r2SCAN run on Br6 Cs2 Ga1 La1 in R-3, rhombohedral finished: formation energy = -1.86 eV per atom
r2SCAN run on H1 Mn1 O2 in Cm, monoclinic finished: formation energy = -1.68 eV per atom; vs observed: H1 Mn1 O2 (monoclinic, P21/c): formation enthalpy = -577 kJ/mol (298 K)
rev-vdW-DF2 run on Ca(OH)Br in P3m1 finished: formation energy = -2.06 eV per atom
r2SCAN run on Hg1 Te1 in C2/c, monoclinic finished: formation energy = -0.14 eV per atom; vs observed: Hg1 Te1 (F-43m): formation enthalpy = -7.6 kcal/mol (298 K)
r2SCAN run on O3 Rb3 Rh1 in Cmcm, orthorhombic finished: formation energy = -1.08 eV per atom
r2SCAN run on Ge4 O5 Se6 Sr3 in Cm, monoclinic finished: formation energy = -1.63 eV per atom
PBE run on Br1 Zr1 in P21/m, monoclinic finished: formation energy = -0.88 eV per atom
r2SCAN+U run on V5Si2O13 in P1 finished: formation energy = -2.63 eV per atom
PBE+D3 run on H2OI3Cl in P21 finished: formation energy = -0.47 eV per atom
r2SCAN run on LiCo2Se2 in P4mm finished: formation energy = -0.50 eV per atom
r2SCAN+rVV10 run on K2CuVSe4 in Fddd finished: formation energy = -1.04 eV per atom
HSE06 run on LuGaTeO6 in P312 finished: formation energy = -2.08 eV per atom
PBE run on ErRh2Ge2 in I4/mmm finished: formation energy = -0.86 eV per atom
r2SCAN+U run on As1 Cl5 Mn4 in Cmmm, orthorhombic finished: formation energy = -1.23 eV per atom
r2SCAN run on BeCr2S4 in Pnma finished: formation energy = -1.09 eV per atom
PBE run on In1 Nb6 Sn1 in F4132, cubic finished: formation energy = -0.07 eV per atom
r2SCAN run on Al2 Li1 Nb1 O6 in R3, rhombohedral finished: formation energy = -2.99 eV per atom
r2SCAN+rVV10 run on ordered In0.5Ga0.5Se in Pm, monoclinic finished: formation energy = -0.65 eV per atom
HSE06 run on Cu1 N1 Na2 in Pbcm, orthorhombic finished: formation energy = 0.10 eV per atom
r2SCAN run on U2B3C2 in Cmmm finished: formation energy = -0.41 eV per atom
r2SCAN+U run on Ac2 Mn1 Ni1 O6 in I4/m, tetragonal finished: formation energy = -2.84 eV per atom
PBE run on In1 La1 Pd2 in P63/mmc, hexagonal finished: formation energy = -0.79 eV per atom
r2SCAN+D4 run on C2 N4 S1 Te1 in Cm, monoclinic finished: formation energy = 0.43 eV per atom
r2SCAN run on TiIn2 in Pbam finished: formation energy = -0.15 eV per atom
r2SCAN run on La2 P2 Y1 in I4mm, tetragonal finished: formation energy = -1.38 eV per atom
r2SCAN run on Na4 O5 Te1 in P-1, triclinic finished: formation energy = -1.70 eV per atom
r2SCAN run on FeF3 in Pm-3m finished: formation energy = -2.61 eV per atom; vs observed: FeF3 (R-3c): formation enthalpy = -1045 kJ/mol (298 K)
r2SCAN+rVV10 run on Na2 S3 in Cmcm, orthorhombic finished: formation energy = -0.76 eV per atom; vs observed: Na2 S3 (phase not stated): formation enthalpy = -0.8968 eV/atom (298 K)
r2SCAN run on Ni1 Sc1 Si1 in P4/nmm, tetragonal finished: formation energy = -0.82 eV per atom
r2SCAN+rVV10 run on I3 Li1 Zn1 in C2221, orthorhombic finished: formation energy = -0.94 eV per atom
r2SCAN+rVV10 run on Os2 Sb1 Sc1 in Fm-3m, cubic finished: formation energy = -0.22 eV per atom
r2SCAN run on Cs4 Np2 O9 Rb2 in Cmmm, orthorhombic finished: formation energy = -2.41 eV per atom